DFT results

Within DFT-PBEsol, YRuGeSi2 [Fmm2] is found to have an average volume per atom of 17 Å³ per atom.
HfTi2ZrN4 [P3m1] was studied in revTPSS, where its average volume per atom equals 11 Å³ per atom.
TiSeHI [R3m] was studied in rVV10, where its average volume per atom equals 19 Å³ per atom.
Within DFT-PBEsol, CuAg2C3N3S3 [Cm] is found to have an average volume per atom of 20 Å³ per atom.